Compound & Space group & Theory & Static dielectric constant ε_0 \\
\hline
Cs3SbS3 & R3m, #160 & r2SCAN & 8.5 \\